In-Ga-Zn oxide (amorphous, 1:2:1 metal atomic ratio), O atom (bonded to 3 Ga; to 2 Ga and 1 Zn without the defect; 2.80 Å from the defect) at interstitial H (charge -1; as H on metal; nearest metals Zn at 1.5 Å, Ga at 2.1 Å, In at 3.3 Å, Zn at 3.4 Å and Ga at 3.5 Å)
functional: HSE06 on r2SCAN geometries
remark: such values missed their lab check; a learned potential made the glass; usually not the lowest form at this charge; includes a lasting rearrangement of the glass
¹⁷O quadrupole coupling constant (C_Q): 5.30 MHz

gas-phase electron-impact dissociative ionization RhS<sub>2</sub> + e⁻ → S⁺ + RhS + 2e⁻
functional: PBE0-D3(BJ)//ωB97X-D3(BJ)
remark: not checked against measurements; a ground state's spin is unsure; a species has a lower, rearranged form
thermochemical threshold at 0 K: 13.63 eV

low-density non-crystalline InGaZnO<sub>4</sub> (mass density 5.53 g/cm³), O atom (bonded to 1 In and 2 Ga; 3.95 Å from the defect) at interstitial H (charge -1; as a hydroxyl; nearest metals Ga at 2.4 Å, Zn at 2.5 Å, Zn at 2.5 Å, Zn at 2.9 Å and Ga at 3.1 Å)
functional: HSE06 on r2SCAN geometries
remark: such values missed their lab check; a learned potential made the glass; it may ionize in a larger cell; metals trap two of the electrons, and in HSE06 such forms are almost never as stable as charge +1; includes a lasting rearrangement of the glass
¹⁷O quadrupole coupling constant (C_Q): 4.26 MHz

gas-phase dissociative electron attachment e⁻ + TiCl2(OtBu) → TiCl(OtBu) + Cl⁻
functional: PBE0-D3(BJ)//ωB97X-D3(BJ)
remark: not checked against measurements
thermochemical threshold at 0 K: 1.22 eV

alpha-Si<sub>3</sub>N<sub>4</sub> (space group P31c), Au at an interstitial site
functional: hybrid DFT (HSE06)
remark: a lower state may be missing; this method missed its lab check on levels
emission linewidth at 300 K for hole capture by the 0 charge state: 0.64 eV

bond scission of adsorbed CCH<sub>2</sub>CHC that gives CCHCHC* and H* on iridium (111)
functional: rev-vdW-DF2
remark: this method missed its lab check
activation barrier relative to the adsorbed reactant: 0.80 eV

free-standing TiO<sub>2</sub> in the rutile structure (P42/mnm, (110) slab, thickness = 3 cation layers), without adsorbed species
functional: one-shot HSE06 on r2SCAN+rVV10 orbitals and geometries
remark: not checked against measurements; these methods wrongly put other TiO2 phases below rutile
energy above the bulk P42/mnm rutile phase: 329.4 meV per cation

In-Ga-Zn oxide (amorphous, 4:1:1 metal atomic ratio), In atom (bonded to 4 O; 3.72 Å from the defect) at an O vacancy holding one H (charge +1; as H on metal; the missing O was bonded to 2 In, 1 Ga and 1 Zn; nearest metals In at 2.1 Å, Ga at 2.1 Å, In at 2.2 Å, Zn at 2.4 Å and Zn at 3.4 Å)
functional: DFT (r2SCAN)
remark: such values missed their lab check, which had only other elements; a learned potential made the glass
¹¹⁵In NQCC (C_Q): -226 MHz
η<sub>Q</sub>: 0.63

OH-terminated a-MoO<sub>3</sub> (4.1 OH/nm²) as a model for molybdenum native oxide, tetrakis(dimethylamido)hafnium adsorbed on a full inhibitor layer of (dimethylamino)trimethylsilane (bound by SiMe3(NMe2) + H* → SiC3H9* + C2H7N; 2.7 per nm²), less one molecule per cell,, A = 1.46 nm², P = 10 Pa
functional: transition-state theory on rev-vdW-DF2//r2SCAN+rVV10
remark: not checked against measurements; one patch of a glass that a learned potential made; with estimated vibrations
log10 θ<sub>eq</sub> of the intact molecule at 250 °C, neglecting reactions: -5.9

monoclinic HfO<sub>2</sub>, Si replacing Hf paired with N at an interstitial site, defect charge +2, C1 point symmetry
functional: RPBE at r2SCAN's lattice
⟨d(N–O)⟩ over 2 O neighbors of the defect N: 1.323 Å
⟨d(Si–O)⟩ over 2 O neighbors of the defect Si: 1.671 Å

amorphous SiO<sub>2</sub> surface model (OH coverage = 4.1 nm⁻²), band of the Si-O stretch of O bonded to Mo and Si (mixed with the symmetric Mo-O stretch of O bonded to Mo and Si; one mode per cell) at the reacting site after the step O-H* + O-MoCl4* → (O)2MoCl3* + HCl (earlier: MoCl5 binds at O-H and loses Cl as HCl), slab model with a cell area of 1.5 nm²
functional: r2SCAN+rVV10
remark: such values missed their lab check in r2SCAN+rVV10; one small patch, and a learned potential made the glass; the product may have lower forms
vibrational frequency in the harmonic approximation: 1026 cm⁻¹
harmonic wavenumber after deuteration (H → D): 1023 cm⁻¹

(0001) face of ruthenium with 25% of its hcp hollows filled by oxygen in a 2×2 superstructure, surface O atom (bonded to 3 Ru, and to Pt of the adsorbate; 0.1 Å above the adsorbate-free surface's top heavy atom) beside intact adsorbed Pt(MeCp)Me3, adsorption density 0.99 nm⁻²
functional: r2SCAN on r2SCAN+rVV10 geometries
remark: partly dissociated, with a bond stretched by over 18%
initial-state Bader charge of O (no core hole): -0.94 e
Bader charge on core-ionised O, counting the hole's positive charge: -0.69 e

(100) facet of HfF<sub>4</sub>, reaction Hf(CH3COO)* + 3 F* → Hf vacancy + HfF3(CH3COO)(g) at a top Hf atom (originally bonded to 6 F), in-plane supercell area: 1.52 nm2
functional: ωB97M-V//r2SCAN+rVV10
remark: not checked against measurements
E<sub>des</sub> of the etch product: 4.58 eV

bare NiAl(110), Cl atom (in C2H6ClSi; bonded to Si, and to Al of the surface) of reacted SiMe2Cl2 (split into C2H6ClSi (on Al and Ni) and Cl (on Al and Ni)), coverage 1.08 per nm²
functional: PBEsol ΔSCF on r2SCAN+rVV10 geometries
remark: not checked against measurements; other products may be lower
core-level Cl 2p3/2 binding-energy shift (relative to Cl bonded to Si in gaseous SiMe2Cl2, after adding the adsorbate-free surface's work function): -1.84 eV

amorphous Ga-Zn oxide (Ga:Zn = 1:5), Zn atom (bonded to 4 O at 1.92 to 2.01 Å), defect-free, quenched sample 1
functional: LAK on r2SCAN geometries
remark: such values missed their lab check; a learned potential made the glass; the sign means little, as η is near 1
C_Q (e²qQ/h) of ⁶⁷Zn: 15.7 MHz

gaseous RuOBr4⁺, doublet, rearranged, cation of: tetrabromooxoruthenium
functional: ωB97X-D3(BJ)
zero point energy (ZPE): 0.187 eV
lowest harmonic vibrational frequency: 30 cm⁻¹
highest ν<sub>harm</sub>: 1085 cm⁻¹